| Compound | Space group | Case | Functional | Remark | Result |
|---|---|---|---|---|---|
| 4H-silicon carbide | P6_3mc | V_Si–O_C pair, 4H polytype, charge -1, spin 1/2, on the hexagonal site of C and the quasi-cubic site of Si, about C1 symmetry, nucleus: Si with 4 C at 1.83 to 1.91 Å, 1.83 Å from the atom with the most spin | r2SCAN on HSE06 geometries | - | net spin on the atom (in its Voronoi cell) 0.001 electrons |
| H interstitial in 10:1:1 (In:Ga:Zn) amorphous In-Ga-Zn oxide | - | independent structural model 5 with 177 atoms | r²SCAN | a learned potential made the glass; the activation energy is too high, to judge by measurements | long-range migration barrier from the deepest site (charge +1) 1.26 eV |
| vacuum-separated ZrO2 (011) slab containing 8 cation planes and constructed from the non-centrosymmetric orthorhombic structure (space group Pca2_1) | - | c as the polar axis, uptake of 1 NH3 per surface in a 38 Å² cell | r2SCAN on r2SCAN+rVV10 geometries | not checked against measurements | energy of the crystal that it was cut from relative to the bulk monoclinic (P21/c) phase 50.0 meV per cation |
| P-4m2 phase of Si3Ge with boron substituted for 2.08% of its germanium atoms (2.5×10²⁰ dopants per cm³) | - | ordered alloy, neutral dopants in a periodic supercell, undoped r2SCAN lattice parameters, without SOC | TASK on r2SCAN geometries | not checked against measurements | Fermi level below the valence band edge (undoped host with as many holes in jellium) 0.164 eV |
| amorphous InGaZnO_x (In/Ga/Zn molar ratio 3/1/1) | - | 14 Ga atoms, defect-free, melt-quenched sample 2 | r2SCAN with semicore states | such values missed their lab check; a learned potential made the glass | mean size of the quadrupole coupling C_Q of ⁷¹Ga (over all) 17.2 MHz; mean size of the quadrupole coupling C_Q of ⁷¹Ga (over the 7 bonded to 4 O) 21.0 MHz; mean size of the quadrupole coupling C_Q of ⁷¹Ga (over the 7 bonded to 5 O) 13.3 MHz |
| an isolated pair of neutral Ga and Ge atoms | - | lowest electronic state found, positive if the Ge end is positive | scalar-relativistic r2SCAN | - | dipole moment (1.2 Å apart) -0.21 D; dipole moment (1.3 Å apart) -0.38 D; dipole moment (1.4 Å apart) -0.53 D; dipole moment (1.5 Å apart) -0.67 D; dipole moment (1.6 Å apart) -0.80 D; dipole moment (1.8 Å apart) -1.00 D |
| amorphous InGaZnO4 (a-InGaZnO4) | - | O atom (bonded to 1 Ga and 2 Zn; 3.44 Å from the defect) at an O vacancy holding two H (charge 0; as two H on metals; the missing O was bonded to 1 Ga and 2 Zn; nearest metals Zn at 1.5 Å, Zn at 2.7 Å, Zn at 2.8 Å, Zn at 3.5 Å and Ga at 3.5 Å) | LAK on r2SCAN geometries | such values missed their lab check; a learned potential made the glass; the structure isn't a minimum in HSE06; includes a lasting rearrangement of the glass | quadrupole coupling C_Q of ¹⁷O 4.06 MHz |
| gallium arsenide | - | N_As, charge 0, atom: Ga with 1 N at 2.07 Å and 3 As at 2.50 to 2.51 Å, 2.1 Å from the defect | HSE06 ΔSCF on r2SCAN geometries | such values missed their lab check, which had only other elements; one k-point can split like atoms by about 0.3 eV | core-level Ga 2p binding-energy shift (relative to the perfect crystal) 0.31 eV |